{"formula": "HfTiSi", "sg": "Pnma", "xc": "r²SCAN+SOC", "density of states within about 0.4 eV of the Fermi level [states/eV per atom]": 0.847}
{"formula": "Sr5LuO12", "sg": "Pm", "case": "widely separated impurity pair", "xc": "r²SCAN", "remark": "doubtful: it includes the strain energy of another functional's geometry", "interaction energy of the pair (negative for attraction) [eV]": -0.776}
{"formula": "HfTiSe4", "sg": "P2/m", "case": "tantalum on the titanium site (TaTi), on 1 of 4 sublattice sites", "xc": "MS-PBEl", "density of states within about 0.4 eV of the Fermi level [states/eV per atom]": 0.310}
{"formula": "(10-10) Mg3La3AuIn2 surface", "sg": "P-62m", "case": "6.6 Å thick film", "xc": "HSE03", "remark": "doubtful: it includes the strain energy of another functional's geometry", "surface energy [J/m²]": 1.04}
{"formula": "Mo2CrIr5", "sg": "Amm2", "case": "neutral chromium vacancy (VCr), 32-atom supercell", "xc": "GGA-PBEsol", "density of states within about 0.4 eV of the Fermi level [states/eV per atom]": 0.728}
{"formula": "NaAuGe", "sg": "Imm2", "xc": "rev-vdW-DF2", "density of states within about 0.4 eV of the Fermi level [states/eV per atom]": 0.302}
{"formula": "RhPdGa", "sg": "I4mm", "case": "cobalt on the palladium site (CoPd), on 1 of 9 sublattice sites", "xc": "r²SCAN", "lattice constant a [Å]": 2.923, "lattice constant c [Å]": 9.857, "mean distance from the doped site to its 13 nearest neighbours [Å]": 2.787, "change in volume per atom [%]": -0.632}
{"formula": "(010) BiIn2GaS6 surface", "sg": "P2_1/m", "case": "5.7 Å thick film", "xc": "GGA-PBEsol", "surface energy [J/m²]": 0.52}
{"formula": "ScSbO4", "sg": "Cmmm", "xc": "r²SCAN", "shear modulus (Hill average) [GPa]": 100.2, "Young's modulus (Hill average) [GPa]": 256.1, "Poisson's ratio (Hill average)": 0.279, "longitudinal speed of sound in a polycrystal [km/s]": 7.785, "transverse speed of sound in a polycrystal [km/s]": 4.314, "elastic Debye temperature [K]": 627.3}
{"formula": "Sn2BiSbSe5", "sg": "Cm", "case": "neutral selenium vacancy (VSe) (site 4 of 5), 36-atom supercell", "xc": "HSE", "remark": "doubtful", "calculated widest gap near the Fermi level [eV]": 0.287, "calculated gap between filled and empty levels [eV]": 0.287}
{"formula": "Mn5Al8", "sg": "R3m", "case": "arsenic on the aluminum site (AsAl) (next to 9 Al and 3 Mn), on 1 of 16 sublattice sites", "xc": "DFT-LDA", "density of states within about 0.4 eV of the Fermi level [states/eV per atom]": 0.726}
{"formula": "MgSc3Pt2", "sg": "Pmc2_1", "case": "zirconium on the scandium site (ZrSc) (site 1 of 3), on 1 of 12 sublattice sites", "xc": "r²SCAN+SOC", "substitution energy [eV]": 0.36}
{"formula": "Pt9In2Bi", "sg": "P4/mmm", "case": "tin on the bismuth site (SnBi), on 1 of 4 sublattice sites", "xc": "GGA-PBEsol", "substitution energy [eV]": -1.47}
{"formula": "RuNiCu2Al4", "sg": "Amm2", "case": "neutral ruthenium vacancy (VRu), 32-site supercell, all Δμ = 0 relative to the elemental phases", "xc": "GGA-PBEsol", "defect formation energy [eV]": 1.48}
{"formula": "(001) InSn surface", "sg": "Pmmn", "case": "6.7 Å thick film", "xc": "HSE", "calculated band gap [eV]": 0.00, "experiment": "bulk InSn (phase not stated): band gap 0 eV (a metal, no gap)"}
{"formula": "Pd2InSb", "sg": "P21/c", "case": "(010) surface, 9.4 Å film", "xc": "HSE", "calculated band gap [eV]": 0.00}
{"formula": "B-Ta2O5", "sg": "C2/c", "xc": "r²SCAN", "energy of formation [eV per atom]": -3.11, "experiment": "Ta2O5 (phase not stated): formation enthalpy -2100 kJ/mol, or -3.1 eV/atom (298 K)"}
{"formula": "(101) ScNi2Cu4 surface", "sg": "I4/mmm", "case": "11.2 Å thick film", "xc": "r²SCAN", "mean distance to the nearest neighbour [Å]": 2.404, "distance between the film's outermost nuclei [Å]": 9.707, "shortest distance between two atoms [Å]": 2.322}
{"formula": "NiV2Se4", "sg": "C2/m", "xc": "r²SCAN+rVV10", "remark": "doubtful: it includes the strain energy of another functional's geometry", "energy of formation [eV per atom]": -0.71}
{"formula": "SrCo2GeP", "sg": "I4mm", "case": "Zn substituting for Ge, 1 in 5", "xc": "r²SCAN+SOC", "density of states within about 0.4 eV of the Fermi level [states/eV per atom]": 0.517}
{"formula": "FeSi-type ruthenium monosilicide", "sg": "P2_13", "case": "vanadium on the ruthenium site, on 1 of 16 sublattice sites", "xc": "r²SCAN", "lattice constant a [Å]": 4.706, "mean distance from the doped site to its 13 nearest neighbours [Å]": 2.690, "change in volume per atom [%]": 0.057}
{"formula": "Mn5Si3", "sg": "P6_3/mcm", "case": "iron on the manganese site (FeMn) (15-fold site), on 1 of 20 sublattice sites", "xc": "GGA-PBEsol", "substitution energy [eV]": 0.06}
{"formula": "Y6IrRhO14", "sg": "C2", "xc": "GGA-PBEsol", "density [g/cm³]": 6.278, "mean distance to the nearest neighbour [Å]": 2.075, "lattice constant a [Å]": 10.37, "lattice constant b [Å]": 7.345, "lattice constant c [Å]": 7.314, "β of the conventional cell [°]": 90.27}
{"formula": "Zr3NbCo8", "sg": "Cm", "case": "neutral Zr-on-Co antisite (site 4 of 4), 36-atom cell, from the pure elements", "xc": "HSE", "remark": "doubtful: it includes the strain energy of another functional's geometry", "defect formation energy [eV]": -0.55}